Calculated properties

Formula	Symmetry	System	Theory	Remark	Result
the reaction TaH3* → TaH2* + H* on N-terminated ε-TaN(10-11)	-	-	RPBE//rev-vdW-DF2	-	activation barrier relative to the adsorbed reactant 0.69 eV
ordered Mg$_{0.75}$Cd$_{0.25}$Te	P$\bar{4}$3m, no. 215	Cd-site Ir, alloy with an ordered atomic arrangement	DD-RSH-CAM	-	q$_{min}$ (lowest stable charge state) -1 e
BHN(C(CH$_{3}$)(NCH$_{3}$))(CH$_{3}$)* + H* formation from BH$_{2}$N(C(CH$_{3}$)(NCH$_{3}$))(CH$_{3}$)* on a (0001)-oriented Ru surface	-	-	harmonic transition-state theory on optB88-vdW//rev-vdW-DF2	the same calculation in rev-vdW-DF2 missed its lab check on barriers; a lower, chelated state may have been missed	log10 of the forward rate constant in s⁻¹ at 200 °C 12.1; log10 of the forward rate constant in s⁻¹ at 300 °C 12.4; log10 of the forward rate constant in s⁻¹ at 400 °C 12.6
bare Cu2O(111)	-	Si atom (bonded to N and 3 C) of intact adsorbed SiMe3(NMe2), coverage 0.81 per nm²	PBEsol ΔSCF on r²SCAN+rVV10 geometries	its lab check passed, but had no case like this; another termination may be more stable; the surface is metastable, as it has a lower form	Si 2p3/2 binding energy (referenced to the vacuum level of the adsorbate-free surface, calibrated to one measured line) 106.26 eV
Si(OEt)4 adsorbed on bare Al(111)	-	adsorbed without dissociation, 0.91/nm²	r²SCAN+rVV10	-	work function change upon adsorption -1.11 eV
bare monoclinic HfO2(-111)	-	ordered monolayer of the phosphonic acid C6H2F5O3P (R-PO(OH)2 → RPO3H* + H*, R = pentafluorophenyl, H* on a surface anion), 2.29 molecules per nm², 1 per cell	r²SCAN+rVV10 on rev-vdW-DF2 geometries	this kind of calculation missed its lab check; such changes were mostly too negative; protons moved, so the layer isn't quite the equation's product	ΔWF upon coating (vacuum-level offset, band bending not included) -0.05 eV
Al$_{2}$O$_{3}$ (amorphous) contacted on both sides by TiN(001)	-	added N atom (bonded to 3 Al at 1.81 to 1.90 Å and 1 Ti at 2.06 Å; 2.1 Å into the amorphous Al2O3 from the electrode's outer plane) at N on O's site (2.1 Å into the amorphous Al2O3 from the electrode's outer plane) in a stack	LAK ΔSCF on r²SCAN geometries	atoms' shifts narrowly missed their lab check; one small model of the interface; the stack has a lower, rebuilt form	N 1s core-electron binding energy (CEBE) from the Fermi level, with one-line calibration to experiment 396.41 eV; N 1s BE shift vs. the mean BE inside the defect-free electrode -0.65 eV
nickel silicide NiSi	Pnma, no. 62	defect complex of Ge_Si with off-centre C_Ni, MnP structure, supercell of 96 lattice sites, interatomic distance 2.01 Å, site-to-site distance 2.26 Å, 1 shared host neighbour(s), C bonded to 3 Si and 1 Ni	PBEsol on rescaled r²SCAN geometries	not checked against measurements; may include binding to the vacancy beside C	pair binding energy (positive when binding is favorable) -0.032 eV